We ran PBEsol on HSE06 geometries on substitutional vanadium on the Al site in AlN (charge -1, spin 3/2, about C1 symmetry, nucleus: Al with 4 N at 1.85 to 1.91 Å, 3.03 Å from the atom with the most spin, mean of 2 alike) and found that its quadrupole coupling constant CQ(²⁷Al) is -1.72 MHz and its net spin within the atom's Voronoi cell is 0.008 electrons. When Ru_Al in alpha-Al₂O₃ [R-3c] (charge 0, spin 1/2, about C3 symmetry, nucleus: Al with 6 O at 1.85 to 1.97 Å, 2.81 Å from the atom with the most spin, mean of 3 alike) is calculated with r²SCAN on HSE06 geometries, the quadrupole coupling constant CQ(²⁷Al) is -1.57 MHz and the net spin within the atom's Voronoi cell is 0.001 electrons.